Computed values

Within PBE, the (11-20) surface of Ga5PAs4 in R3m (6.0 Å film) is found to have an ionization energy of 5.08 eV. Within r2SCAN+D3(BJ), a neutral Se vacancy (site 3 of 4) in Sn3PtSe8 in P2/m (24-atom cell) is found to have a mean outward shift of the defect site's first shell of neighbours of 0.035 Å and a largest shift of a host atom of 0.562 Å. K2AgSbCl6 in Fm-3m was studied in HSE06@PBE, where its theoretical band gap equals 2.10 eV. Within rSCAN, a (11-20) slab of rhombohedral calcium gallium antimonide CaGa₂Sb₂ in R-3m, #166 (4.4-Å-thick slab) is found to have an ionization energy of 4.50 eV. orthorhombic Ge₃Si in Imm2, #44 was studied in HSE06@PBE, where its theoretical smallest direct gap equals 0.655 eV. Within LDA, a (11-20) slab of 2H delafossite copper indium oxide (8.2-Å-thick slab) is found to have an ionization energy of 4.87 eV. MgCdHg3ZnTe6 in P1 was studied in r2SCAN (remark: doubtful: it includes the strain energy of another functional's geometry), where its formation energy equals -0.43 eV per atom. Within PBEsol, the point defect As_Ge (site 1 of 7) in monoclinic Ge₇Si₃ in Cm, #8 (1-in-21 replacement) is found to have a substitution energy of 0.55 eV. A (11-20) slab of rhombohedral Ga-Al compound GaAl₇ in R-3m, #166 (6.9-Å-thick slab) was studied in WC, where its theoretical band gap equals 0.00 eV. Within r2SCAN+rVV10, a (100) slab of tetragonal barium iron sulfide BaFe₂S₄ in I4/m, #87 (3.6-Å-thick slab) (remark: doubtful) is found to have a work function of 4.41 eV. Within LAK, tetragonal Ta-Cd compound TaCd₃ in P4/mmm, #123 (+0.5% biaxial strain in the (001) plane) is found to have a density of states within about 0.4 eV of the Fermi level of 0.401 states/eV per atom. Within PBE, MgIn6HfO12 in C2 is found to have a density of 5.847 g/cm³, a mean distance to the nearest neighbour of 2.063 Å, a lattice constant a of 11.62 Å, a lattice constant b of 9.409 Å, a lattice constant c of 6.016 Å and a β of the conventional cell of 110.7 °. Within rev-vdW-DF2, a 2D slab of brucite (H₂MgO₂) (N = 3 layers) is found to have an ionization energy of 4.59 eV. The neutral point defect Va_N (site 1 of 2) in trigonal hafnium tungsten nitride HfWN in P31m, #157 (supercell size: 27 atoms, reference: pure elements) was studied in SevenNet-0 (machine-learned potential), where its formation energy equals 2.22 eV. monoclinic Al₂Ge₂O₇ in C2/c, #15 was studied in PBE0@PBE, where its theoretical smallest direct gap equals 6.263 eV. In2CS in P3m1 was studied in PBEsol (remark: doubtful), where its elastic constant C44 equals 19.99 GPa, its Poisson's ratio (Hill average) equals 0.320, its longitudinal speed of sound in a polycrystal equals 4.576 km/s, its transverse speed of sound in a polycrystal equals 2.354 km/s and its elastic Debye temperature equals 286.9 K. orthorhombic Cu₃SbSe₄ in Fmm2, #42 was studied in PW91, where its density of states within about 0.4 eV of the Fermi level equals 0.374 states/eV per atom. The point defect Ga_Ge in rhombohedral Ge₃In₄O₁₄Si in R-3m, #166 (1-in-6 replacement) was studied in PBE, where its net spin moment of the cell equals 0.999 μB and its largest spin moment on one atom equals 0.070 μB. The neutral point defect Nᵢ in tetragonal Zr-Al compound Zr₂Al in I4/mcm, #140 (Al-rich environment, 24 atoms per supercell) was studied in PBE, where its formation energy equals -2.72 eV. Within PBEsol, TiMo5 in P2/m is found to have a volume of 15.3 Å³ per atom. Within PBEsol, Hg substituting for Al in LaYAl2O6 in R32 (1 in 8) is found to have a lattice constant a of 5.377 Å, a lattice constant c of 13.16 Å, a mean distance from the doped site to its 6 nearest neighbours of 2.190 Å and a change in volume per atom of 5.042 %. A (010) slab of orthorhombic platinum nickel germanide PtNiGe₂ in Pmn2₁, #31 (5.6-Å-thick slab) was studied in PBE, where its work function equals 4.50 eV. The point defect Te_P in cubic indium gallium phosphide In₃GaP₄ in P-43m, #215 (6.25% Te-doped) was studied in r2SCAN, where its lattice constant a equals 5.850 Å, its mean distance from the doped site to its 4 nearest neighbours equals 2.825 Å and its change in volume per atom equals 3.081 %. trigonal tin silicide SnSi₃ in P3m1, #156 was studied in r2SCAN, where its volume equals 23.5 Å³ per atom.